r2SCAN+rVV10//rev-vdW-DF2 predicts that Ru(hfac)2 adsorbed on Ru(0001) (hfac: hexafluoroacetylacetonate) (remark: the same calculation in rev-vdW-DF2 missed its lab check) has a formation energy referenced to solid Ru and gas-phase H2O, CH4, HF and H2 of 16.81 eV.
optB88-vdW//rev-vdW-DF2 gives CH3C(CH2)NH adsorbed on Si-terminated NiSi2(111) (remark: the same calculation in rev-vdW-DF2 missed its lab check) an E_f [CH4(g)/NH3(g)/H2(g) reference] of 1.99 eV.
RPBE//rev-vdW-DF2 gives surface-bound SiH2F on silicon-terminated TaSi2(10-12) (remark: the same calculation in rev-vdW-DF2 missed its lab check) an E_f [HF(g)/SiH4(g)/H2(g) reference] of -1.33 eV.
HSE06 gives F at an interstitial site in amorphous In-Ga-Zn oxide (In:Ga:Zn = 2:1:3 at. ratio) (site where it relaxes to a fluoride ion in the -1 charge state, d(F–Zn) = 2.08, 2.08, 2.37 Å, E_F = E_C, μ_F = ½E(F2)) (remark: a learned potential made the glass; not checked against measurements; one site in one model) a defect formation energy E^f[X^q] for q = -1 of -2.73 eV.
rev-vdW-DF2 gives surface-bound C2H5 on silicon-terminated Mo3Si(110) (remark: this method missed its lab check) a ΔE_form (ref. CH4(g) and H2(g)) of 0.76 eV.
RPBE//rev-vdW-DF2 gives cyclo[CH2CH2CH2CHCHCH]* on Mo(321) (remark: the same calculation in rev-vdW-DF2 missed its lab check) a ΔE_form (ref. CH4(g) and H2(g)) of 5.36 eV.
r2SCAN+rVV10//rev-vdW-DF2 predicts that SiClOH adsorbed on Mo/Si-terminated tetragonal MoSi2(110) (remark: the same calculation in rev-vdW-DF2 missed its lab check) has a ΔE_f [H2O(g)/SiH4(g)/HCl(g)/H2(g) reference] of -2.61 eV.
r2SCAN+rVV10//rev-vdW-DF2 gives adsorbed TiH(CH3)Cl2 on the Al-terminated γ-TiAl(110) surface (remark: the same calculation in rev-vdW-DF2 missed its lab check; the slab's lower magnetic state isn't used) a ΔE_f [Ti(s), CH4(g), HCl(g), H2(g) reference] of -4.40 eV.
DD-PBE0 gives N on O's site in amorphous InGaZnO4 (at an O site originally bonded to Ga at 1.86 Å, Zn at 1.97 Å, In at 2.21 Å, Fermi level at the conduction band minimum, against ½N2 and ½O2) (remark: a learned potential made the glass; not checked against measurements, and a related check on crystals missed; one site in one model) a defect formation energy E^f[X^q] for q = +1 of 5.64 eV and a defect formation energy E^f[X^q] for q = -1 of 3.44 eV.
HISS gives interstitial O in non-crystalline In2O3 (at a site where it rests at charge 0 as a peroxide ion, with O bonded to In at 2.16 Å, In at 2.22 Å, and O bonded to In at 2.11 Å, In at 2.33 Å, In at 2.53 Å, Fermi level at the conduction band minimum, against ½O2) (remark: a learned potential made the glass; not checked against measurements, and a related check on crystals missed; a single hole may be bound too weakly; one site in one model) a defect formation energy E^f[X^q] for q = -1 of 0.59 eV.
DD-PBE0 predicts that O_i defect in amorphous In-Ga oxide, cation ratio In:Ga = 1:5 (at a site where it rests at charge 0 as a peroxide ion, with O bonded to Ga at 1.88 Å, Ga at 1.96 Å, and O bonded to Ga at 1.87 Å, Fermi level at the conduction band minimum, against ½O2) (remark: a learned potential made the glass; not checked against measurements, and a related check on crystals missed; a single hole may be bound too weakly; one site in one model) has a defect formation energy E^f[X^q] for q = -1 of -0.08 eV.
rev-vdW-DF2 gives surface-bound CH3CH2CH2CH2 on silicon-terminated CoSi2(111) (remark: this method missed its lab check) a ΔE_form (ref. CH4(g) and H2(g)) of 1.90 eV.
HISS predicts that an interstitial H2 molecule in amorphous In-Ga oxide (In:Ga = 1:1) (mean over sites beside voids, Fermi level at the conduction band minimum, against H2 gas) (remark: a learned potential made the glass; not checked against measurements) has a formation energy E_f of the intact H2 molecule with charge 0 of 0.23 eV.
rev-vdW-DF2 gives Ni(CO)3 on Al/Ni-terminated NiAl(110) (remark: this method missed its lab check) a ΔE_f [Ni(s), CH4(g), H2O(g), H2(g) reference] of 4.53 eV.
HISS gives F on O's site in amorphous In-Ga-Zn oxide (In:Ga:Zn = 5:1:6) (at an O site originally bonded to Zn at 1.97 Å, In at 2.05 Å, In at 2.12 Å, Zn at 2.33 Å, Fermi level at the conduction band minimum, against ½F2 and ½O2) (remark: a learned potential made the glass; not checked against measurements; one site in one model; includes a lasting rearrangement of the glass) a defect formation energy E^f[X^q] for q = -1 of 1.35 eV.
r2SCAN+rVV10//rev-vdW-DF2 gives surface-bound Pt(CH3)3 on PtSi (011) in the b < a < c axis setting, Si-terminated (remark: the same calculation in rev-vdW-DF2 missed its lab check; some starts fell apart, so it may be short-lived) a reaction energy of formation from solid platinum, gaseous CH4 and gaseous H2 of 1.68 eV.